Simulation summary

## pair of neutral Zr and La atoms in vacuum, pair energy minus the sum of the isolated-atom energies, lowest state found
scalar-relativistic Hartree-Fock results
remark: not checked against measurements
interaction energy (2.4 Å apart): 0.399 eV

## an isolated pair of neutral Ir and Pb atoms, lowest electronic state found, relative to the separate atoms
scalar-relativistic MP2 results
remark: not checked against measurements; lacks spin-orbit coupling, which matters here; less sure, as one determinant describes the pair poorly
interaction energy (2.4 Å apart): -3.402 eV

## pair of neutral Sn and La atoms in vacuum, pair energy minus the sum of the isolated-atom energies, lowest state found
scalar-relativistic PBE0 results
remark: not checked against measurements
interaction energy (1.4 Å apart): 66.08 eV
interaction energy (1.5 Å apart): 45.81 eV
interaction energy (1.6 Å apart): 31.42 eV
interaction energy (1.8 Å apart): 13.85 eV
interaction energy (2 Å apart): 5.137 eV
interaction energy (2.2 Å apart): 0.771 eV

## pair of neutral K and Ge atoms in vacuum, pair energy minus the sum of the isolated-atom energies, lowest state found
scalar-relativistic LDA results
remark: not checked against measurements
interaction energy (1.1 Å apart): 67.87 eV
interaction energy (1.2 Å apart): 45.01 eV
interaction energy (1.3 Å apart): 29.90 eV
interaction energy (1.4 Å apart): 19.97 eV
interaction energy (1.5 Å apart): 13.42 eV
interaction energy (1.6 Å apart): 9.042 eV

## pair of neutral Al and Rb atoms in vacuum, pair energy minus the sum of the isolated-atom energies, lowest state found
scalar-relativistic Hartree-Fock results
remark: not checked against measurements
interaction energy (0.5 Å apart): 1015.5 eV
interaction energy (0.6 Å apart): 579.3 eV
interaction energy (0.7 Å apart): 346.5 eV
interaction energy (0.8 Å apart): 223.1 eV
interaction energy (0.9 Å apart): 152.3 eV
interaction energy (1 Å apart): 107.6 eV

## pair of neutral Kr and Ba atoms in vacuum, pair energy minus the sum of the isolated-atom energies, lowest state found
scalar-relativistic ωB97M-V results
remark: not checked against measurements
interaction energy (0.35 Å apart): 7876.7 eV
interaction energy (0.4 Å apart): 5398.7 eV
interaction energy (0.45 Å apart): 3837.8 eV
interaction energy (0.5 Å apart): 2834.2 eV
interaction energy (0.6 Å apart): 1652.0 eV
interaction energy (0.7 Å apart): 987.0 eV

## pair of neutral Na and Sb atoms in vacuum, pair energy minus the sum of the isolated-atom energies, lowest state found
scalar-relativistic ωB97M-V results
remark: not checked against measurements
interaction energy (0.2 Å apart): 10070.4 eV
interaction energy (0.25 Å apart): 6200.6 eV
interaction energy (0.3 Å apart): 4107.3 eV
interaction energy (0.35 Å apart): 2865.5 eV
interaction energy (0.4 Å apart): 2042.4 eV
interaction energy (0.45 Å apart): 1472.4 eV

## an isolated pair of neutral W and Hg atoms, lowest electronic state found, relative to the separate atoms
scalar-relativistic CCSD(T) results
remark: not checked against measurements; lacks spin-orbit coupling, which matters here
interaction energy (1.2 Å apart): 133.4 eV
interaction energy (1.3 Å apart): 87.50 eV
interaction energy (1.4 Å apart): 58.35 eV
interaction energy (1.5 Å apart): 39.14 eV
interaction energy (1.6 Å apart): 26.25 eV
interaction energy (2 Å apart): 5.057 eV

## pair of neutral Br and I atoms in vacuum, pair energy minus the sum of the isolated-atom energies, lowest state found
scalar-relativistic ωB97M-V results
remark: not checked against measurements
interaction energy (0.3 Å apart): 10863.0 eV
interaction energy (0.35 Å apart): 7415.1 eV
interaction energy (0.4 Å apart): 5161.6 eV
interaction energy (0.45 Å apart): 3648.4 eV
interaction energy (0.5 Å apart): 2668.1 eV
interaction energy (0.6 Å apart): 1536.5 eV

## homonuclear pair of neutral tin atoms in isolation, pair energy minus the sum of the isolated-atom energies, lowest state found
scalar-relativistic ωB97M-V results
remark: not checked against measurements
interaction energy (1.4 Å apart): 48.47 eV
interaction energy (1.5 Å apart): 31.45 eV
interaction energy (1.6 Å apart): 20.30 eV
interaction energy (1.8 Å apart): 7.913 eV
interaction energy (2 Å apart): 2.359 eV
interaction energy (2.2 Å apart): -0.396 eV

## pair of neutral C and Lu atoms in vacuum, pair energy minus the sum of the isolated-atom energies, lowest state found
scalar-relativistic ωB97M-V results
remark: not checked against measurements
interaction energy (0.5 Å apart): 648.5 eV
interaction energy (0.6 Å apart): 361.2 eV
interaction energy (0.7 Å apart): 207.3 eV
interaction energy (0.8 Å apart): 119.1 eV
interaction energy (0.9 Å apart): 68.30 eV
interaction energy (1 Å apart): 39.21 eV

## pair of neutral Zn and W atoms in vacuum, pair energy minus the sum of the isolated-atom energies, lowest state found
scalar-relativistic MP2 results
remark: not checked against measurements; lacks spin-orbit coupling, which matters here
interaction energy (1 Å apart): 159.3 eV
interaction energy (1.1 Å apart): 99.88 eV
interaction energy (1.2 Å apart): 63.72 eV
interaction energy (1.3 Å apart): 41.25 eV
interaction energy (1.4 Å apart): 27.16 eV
interaction energy (1.5 Å apart): 18.08 eV